Simulation summary

Formula  Case  Method  Remark  Result
cesium–mercury neutral-atom pair in isolation  pair energy minus the sum of the isolated-atom energies, lowest state found  scalar-relativistic PBE0  not checked against measurements  interaction energy at a separation of 1.5 Å 48.66 eV; interaction energy at a separation of 1.6 Å 33.92 eV; interaction energy at a separation of 1.8 Å 17.12 eV; interaction energy at a separation of 2 Å 9.081 eV; interaction energy at a separation of 2.2 Å 5.034 eV; interaction energy at a separation of 2.4 Å 2.890 eV
a-Si:H with 10 at.% H (H₁₂Si₁₀₈ model)  reaction Si-Si + NH3 → Si-NH2 + H-Si of one molecule with one Si-Si bond, at one 2.48 Å bond picked for a low transition state, with the attacked Si bonded to 1 H and 3 Si, and the leaving Si to 4 Si at angles of 101°, 118° and 126° to the bond, at the transition state  r2SCAN+rVV10  a learned potential made the glass; the highest of 2 saddles  q_Bader(attacked Si) 1.14 e; q_Bader(leaving Si) 0.05 e; Bader charge on the N atom of the molecule -1.40 e; Bader effective charge of the H atom that undergoes transfer 0.46 e